* Ba2LuPO6 (Fm-3m): PBEsol elastic Debye temperature 520.8 K
* Ga2In2PAs3 (#25): HSE06 (remark: without LO-TO splitting) highest zone-center phonon 335 cm⁻¹
* Li2Zn2AsP (Cm), +2.4% uniaxial strain along [100], other dimensions held: r2SCANh theoretical smallest direct gap 1.826 eV
* MgCsSb (#129): HSE06 theoretical smallest direct gap 1.402 eV, hole mass (harmonic mean over directions) 0.514 m_e
* Ga4P3Sb (I-42m): M06-SX theoretical smallest direct gap 1.636 eV
* VMo (#221): MS2 density of states within about 0.2 eV of the Fermi level 0.687 states/eV per atom, mean Fermi velocity 6.576 10⁵ m/s
* Hg3SnS2Te2 (P3m1), at 6 GPa: r²SCAN lattice constant a 4.153 Å, lattice constant c 15.31 Å, density 7.553 g/cm³, mean distance to the nearest neighbour 2.603 Å, mean distance from the Hg site to its 4 nearest neighbours 2.601 Å
* AlZnSiN3 (#4): HSE06 theoretical smallest direct gap 5.246 eV
* Ag5Ba (#216): PET-OMat-S (machine-learned potential) (remark: without LO-TO splitting) highest zone-center phonon 178 cm⁻¹
* AgCdZr4 (#123): LAK density of states within about 0.2 eV of the Fermi level 0.745 states/eV per atom
* rhombohedral bismuth ferrite, -2% (10-10) biaxial strain: HSE06 theoretical smallest direct gap 3.469 eV, largest spin moment on one atom 4.052 μB, energy relative to the unstrained cell 4.353 meV/atom, mean in-plane stress, positive in tension -2.818 GPa; vs lab value: unstrained BiFeO3 (R3c): ordered moment 3.8 μB (for Fe, approximate)
* ZnLiPd4Ca4 (#12): PET-OMat-S (machine-learned potential) bulk modulus 51 GPa
* C3BrN (#11), P = 2 GPa: r2SCAN+D3(BJ) (remark: without LO-TO splitting) highest zone-center phonon 2315 cm⁻¹
* Zn5S4Se (R3m): revPBE0 volume 20.9 Å³ per atom
* Sr6As3ICl2 (#12): TM (remark: doubtful) electron effective mass 0.43 electron masses
* ScZnGaGe (Pmmm): HSE06 density of states within about 0.2 eV of the Fermi level 0.340 states/eV per atom, mean Fermi velocity 7.172 10⁵ m/s